Calculated properties

* near-interfacial interstitial C in a stack of nitrided SiO₂ on the polar faces of 4H-SiC, 5.4 Å into the 4H-SiC from interface 2, the C face, (000-1), of 4H-SiC against nitrided SiO2, bonded to 1 C + 2 Si at charge +2, bonded to 4 Si at charge -2: DFT-HSE06 (remark: one site in one model) net spin moment (charge state +2) 0.00 μB, length of the C atom's shortest bond, to C (charge state +2) 1.252 Å, intrinsic atomic orbital (IAO) charge of the C atom (charge state +2) -0.29 e